Computed values

transition-state theory on HSE06-D3(BJ)//r2SCAN+rVV10 run on bare siloxane-terminated α-quartz SiO₂(0001), reaction H2 → H* + H* (dissociative adsorption), 1.44 nm² supercell (remark: r2SCAN+rVV10 missed its lab check on barriers; another bond may react more easily; may be largely strain) finished: log10(r/s⁻¹) per free site from the gas at 1 Torr and 100 °C = -40.2, log10(r/s⁻¹) per free site from the gas at 1 Torr and 200 °C = -30.9, log10(r/s⁻¹) per free site from the gas at 1 Torr and 300 °C = -24.8, log10(r/s⁻¹) per free site from the gas at 1 Torr and 400 °C = -20.5
transition-state theory on HSE06-D3(BJ)//r2SCAN+rVV10 with a CCSD(T) cluster correction run on Si(111):Br (1 Br per top Si), etch step (*Si)3SiBr + H2O(g) → (*Si)3Si(OH) + HBr(g) (H2O replacing Br), 1.15 nm² surface cell (remark: r2SCAN+rVV10 missed its lab check on barriers; a higher saddle may lie on the way) finished: log10(r/s⁻¹) for barrier crossing per vacant site from the gas at 1 Torr and 25 °C = -26.8, log10(r/s⁻¹) for barrier crossing per vacant site from the gas at 1 Torr and 250 °C = -14.7, log10(r/s⁻¹) for barrier crossing per vacant site from the gas at 1 Torr and 600 °C = -8.2, log10 of the rate constant in s⁻¹ for passage from the adsorbed state through the TS at 25 °C = -20.5